DFT (r2SCAN) run on orthorhombic Ti₆IrN₄ (titanium iridium nitride) [No. 63] finished: calculated band gap with SOC = 0.00 eV
hybrid DFT (HSE06) run on Sr4SeS3 [Pm-3m] finished: calculated direct gap Eg^dir = 3.33 eV, calculated band gap with SOC = 3.27 eV
DFT (r2SCAN) run on AgAl3As2Se2 [P-4m2] finished: occupied As 4p band center relative to the valence band maximum = -2.84 eV, number of electrons in occupied 4p states per Se atom = 4.7, occupied Se 4p band center relative to the valence band maximum = -3.04 eV
DFT (r2SCAN) run on tetragonal intermetallic Ru₄Ga₃Sn [No. 123] finished: R(450 nm) = 45 %, R(550 nm) = 41 %, R(633 nm) = 31 %, R(650 nm) = 29 %
DFT (r2SCAN) run on TaVNiIr [Pmmm] finished: unscreened intraband plasma energy = 4.79 eV, smallest principal value of unscreened ħω_p = 4.51 eV, energy of the lowest-lying plasmon = 15.74 eV, solar absorptance αs (opaque) = 37 %, visible light transmittance of a 10 nm film = 15 %, width of the photon-energy range with hyperbolic dispersion = 0.00 eV
hybrid DFT (HSE06) run on monoclinic K₂PbUCl₈ (potassium lead uranium chloride) [No. 10] finished: magnitude of the largest U magnetic moment within atomic spheres = 1.86 Bohr magnetons
DFT (r2SCAN) run on orthorhombic dititanium carbide [No. 62] finished: Ti 3d PDOS at EF (states/eV/Ti atom) = 0.91, C 2p PDOS at EF (states/eV/C atom) = 0.058
DFT (r2SCAN) run on orthorhombic intermetallic SrSn [No. 62] finished: interband part of Im ε(ω) at a photon energy of 3 eV = 15, interband part of Im ε(ω) at a photon energy of 5 eV = 5.2